Simulation summary

We ran ωB97M-V/SMD//B3LYP-D4 with no outer waters on [Co(CO₃)(H₂O)₄] dissolved in water (distorted octahedral, quartet, ligand bound by 2 O; ligand, in any protonation state: carbonate) and found that its Wiberg index of the cobalt–oxygen bond to the ligand is 0.21, its minimum cobalt–water Wiberg bond index is 0.14 and its highest Wiberg bond index (WBI) between Co and a coordinated water molecule is 0.15.

We ran ωB97M-V/SMD//B3LYP-D4 with no outer waters on Co(NO₃)(H₂O)₅⁺ (aq) (octahedral, quartet, ligand bound by 1 O; ligand, in any protonation state: nitrate) and found that its Wiberg index of the cobalt–oxygen bond to the ligand is 0.16, its minimum cobalt–water Wiberg bond index is 0.16 and its highest Wiberg bond index (WBI) between Co and a coordinated water molecule is 0.17.